Calculated properties

At the harmonic transition-state theory on RPBE//rev-vdW-DF2 level, the reaction Ru(PhEt)* → Ru(cyclo[C(CHCH3)CHCHCHCHCH])* + H* on Ru(10-11) (PhEt: ethylbenzene) (remark: an adsorbate's ring lies on the surface, and has nearly left its metal) shows a log10 of the reverse reaction rate per site in s⁻¹ at unit coverages and 300 °C of 5.7.
At the harmonic transition-state theory on r2SCAN+rVV10//rev-vdW-DF2 level, the surface reaction SiClI2(ads) → SiI2(ads) + Cl(ads) on C49-TiSi2(021) with Si termination (lattice parameters a < c < b) (remark: the same calculation in rev-vdW-DF2 missed its lab check on barriers; an adsorbate has partly split; the surface itself rearranges) shows a log10 of the reverse reaction rate per site in s⁻¹ at unit coverages and 300 °C of 2.3.
At the harmonic transition-state theory on RPBE//rev-vdW-DF2 level, O3* dissociation to O2* + O* on PF3/Ir(111) with 2.9 PF3 species/nm² (lateral cell area: 1.03 nm²) (remark: no saddle, as the path falls straight to the products) shows a log10 of the reverse reaction rate per site in s⁻¹ at unit coverages and 300 °C of -4.1 and a log10 of the reactive sticking probability at 300 °C, assuming no blocking by the layer of 0.0.
According to harmonic transition-state theory on RPBE//rev-vdW-DF2, cyclo[CH(CH3)CH2CH2CH2CH2]* + * → cyclo[C(CH3)CH2CH2CH2CH2]* + H* on Si-terminated ZrSi2(021), Miller indices referred to axes with c < a < b has a log10 of the reverse reaction rate per site in s⁻¹ at unit coverages and 300 °C of 3.1 and a log10 of the reaction probability per incident gas molecule at 300 °C of -16.2.
According to harmonic transition-state theory on RPBE//rev-vdW-DF2, the reaction CHCHCHCHC* → CCHCHCHC* + H* on Al/Ru-terminated RuAl(110) has a log10 of the reverse reaction rate per site in s⁻¹ at unit coverages and 300 °C of 7.3.